Computed values

Compound, Symmetry, System, Method, Remark, Result
CH3C(CH)CH2 adsorbed on Al/Ni-terminated NiAl(110), -, -, RPBE//rev-vdW-DF2, the same calculation in rev-vdW-DF2 missed its lab check, formation energy relative to CH4(g) and H2(g) 5.24 eV
a-SiO2 slab with 4.1 surface OH per nm², -, "reaction O-H* + Ru(EtCp)2 → O-Ru(EtCp)* + EtCpH (Ru(EtCp)2 = bis(ethylcyclopentadienyl)ruthenium) at a full inhibitor layer of acetic acid (bound by AcOH + OH* → C2H3O2* + H2O; 3.4 per nm²), less one molecule per cell,, at a gas pressure of 10 Pa, in a 1.45 nm² simulation cell", transition-state theory on ωB97M-V//r2SCAN+rVV10, not checked against measurements; one patch of a glass that a learned potential made; the slab has a lower form; with estimated vibrations, "Arrhenius activation energy Ea with the adsorbed state as initial state, T = 250 °C 2.31 eV; log10 of the rate constant from the adsorbed state in s⁻¹ at 250 °C -11.2; base-10 logarithm of the reverse rate coefficient in s⁻¹ at 250 °C 5.1; Arrhenius desorption energy E_des of the gaseous product, T = 250 °C 1.14 eV; log10 of the rate coefficient for desorption of the gaseous product in s⁻¹ at 250 °C 6.7; lg of the reactive collision probability at the surface at 250 °C -22.3"
adsorbed Br atom on the Si-terminated TiSi(210) surface (b < c < a), -, -, rev-vdW-DF2, this method missed its lab check on binding energies, "harmonic-oscillator adsorption free energy at 10 Pa, 200 °C -2.27 eV; harmonic-oscillator adsorption free energy at 10 Pa, 300 °C -2.07 eV; harmonic-oscillator adsorption free energy at 10 Pa, 400 °C -1.87 eV"
gaseous GeMe3(OH), -, name: hydroxytrimethylgermane, r2SCAN-D4//ωB97X-D3(BJ), not checked against measurements, VIE 9.43 eV; first adiabatic ionization energy 8.87 eV
OH-terminated m-ZrO2(-111) (4.5 bridging OH nm⁻²), -, "Zr atom (in C6H18N3Zr; bonded to 3 N, and to 2 O of the surface) of the adsorbed product of the step O-H* + Zr(NMe2)4 → O-Zr(NMe2)3* + HNMe2, at a coverage of 0.75/nm²", r2SCAN on r2SCAN+rVV10 geometries, the product may have lower forms, "ground-state QTAIM charge of Zr 2.43 e; final-state Bader charge of Zr, including the core-hole charge 2.38 e; change in adsorbate Bader electron population from the ground state to the core-hole state (overestimates electron transfer) 0.41"
clean a-InGaZnO4, -, "etch step *GaF2 + HF(g) → *GaF2-F + H (on 1 O) (HF splitting its H-F bond; once the site has reacted with 2 HF), 1.16 nm² surface cell", r2SCAN+rVV10, not checked against measurements; a lower path may exist; a surface atom is also pulled from its site; one patch of a glass that a learned potential made, "activation energy Ea, referenced to the adsorbed state 0.52 eV; transition state energy with respect to the separated reactants -0.04 eV"
Al2SiO5 on GaN(0001), -, Al atom (bonded to 4 O at 1.79 to 1.99 Å and 1 N at 1.99 Å; 1.0 Å into the amorphous Al2SiO5 from the interface at the N face (000-1) of GaN) in a stack, PBEsol ΔSCF on HSE06 geometries, atoms' shifts narrowly missed their lab check; one small model of the interface; the frozen core made Al's shifts 12% off in test molecules, "Al 2p binding energy shift relative to the average inside the amorphous Al2SiO5 -0.84 eV; Al 2p binding energy shift without final-state screening, measured from the average line inside the amorphous Al2SiO5 -0.54 eV; final-state term of ΔEB(Al 2p) relative to the mean line inside the a-Al2SiO5 -0.30 eV"
"HBr/wz-ZnO(10-10) adsorption system (1.5 molecules nm⁻², initially bare surface)", -, 1.34 nm² surface cell, r2SCAN+rVV10, -, "mean net atomic charge (Bader) before modification, surface Zn that gains 1 added Br neighbours 1.24 e; mean QTAIM (Bader) atomic charge of surface Zn in the modified surface, 1 added Br attached 1.25 e; dbb(Zn–O), mean over intact back bonds, before modification, surface Zn bonded to 1 added Br 1.888 Å; mean Zn–O back-bond length after modification, intact back bonds of surface Zn bonded to 1 added Br 1.966 Å"
D022 TaNi3, -, -, PBEsol + Boltzmann transport with electron-phonon scattering, the same calculation in r2SCAN missed its lab check, "phonon-limited electrical resistivity along a at 295 K 8.38 uOhm cm; phonon-limited electrical resistivity along c at 295 K 12.3 uOhm cm; phonon-limited resistivity 3/Tr(σ) at 295 K 9.37 uOhm cm; carrier mean free path of the electrons at 295 K, as the ρλ product over the electron-phonon resistivity 14.1 nm"
"aqueous conversion of [HfF3(OH)(H2O)2] (octahedral, singlet) to [HfF3(OH)(H2O)4] (dodecahedral, singlet)", -, atom balance closed with H2O(liq), r2SCAN-D4/SMD//B3LYP-D4 with no outer waters, not checked against measurements, ΔG° at 25 °C 32.4 kJ mol⁻¹
"gaseous tris(N,N'-diisopropylformamidinato)yttrium (Y(iPr-fmd)3)", -, "N atom (bonded to 2 C and Y; one of 6 alike), free molecule", r2SCAN+rVV10, -, smallest bond length d(N–C) 1.32 Å; length of the longest nitrogen–carbon bond 1.45 Å; N-Y bond distance 2.36 Å
hydrogen interstitial defect in amorphous In-Ga-Zn oxide of metal composition In:Ga:Zn = 1:4:1, -, S2 (174-atom structural model), r2SCAN + transition-state theory, "a learned potential made the glass; the activation energy is too high, to judge by measurements", "Arrhenius Ea of defect diffusivity D, charge +1, 100–400 °C 1.27 eV; log10 of the diffusion pre-exponential factor D0 in cm²/s, charge state +1, 100 to 400 °C -1.6"
diamond cubic silicon, "Fd-3m, no. 227", "pair made of an Au substitutional and the F interstitial, spin state with total moment 0 μB for defect charge +2 and 1 μB for defect charge +1", HISS, "it has rearranged away from the named sites; such barriers missed their lab check, and real ones can be far lower", "Eb (Marcus), electron capture, q = +2 2.28 eV; classical hole trapping barrier from configuration-coordinate potential energy curves, defect charge +1 before capture 0.02 eV; Eb (Marcus), hole capture, q = +1 0.02 eV"
AlBr2I* → AlBr2* + I* on the Al-terminated Al3Ta(110) surface, -, -, r2SCAN+rVV10//rev-vdW-DF2, the same calculation in rev-vdW-DF2 missed its lab check, transition-state energy relative to the adsorbed reactant 0.42 eV; transition-state energy referenced to the vapor-phase reactant -2.21 eV
OH-terminated α-Al2O3(0001) with 15.3 bridging OH nm⁻², -, "band of the bend of OH bonded to two Al (the higher in wavenumber of 2 such; 2 modes per cell) at the reacting site after the step O-H* + HfCl4 → O-HfCl3* + HCl, cell area 1.4 nm²", rev-vdW-DF2, such values missed their lab check in r2SCAN+rVV10; the product may have lower forms, intensity-weighted centroid of the harmonic frequencies 920 cm^-1
Si3H8(a) + Cl(a) → SiH3SiH2SiH2(a) + HCl(a) on tetragonal MoSi2(112) (Si-terminated), -, -, RPBE//rev-vdW-DF2, -, activation energy Ea (reference: reactants adsorbed separately) 1.67 eV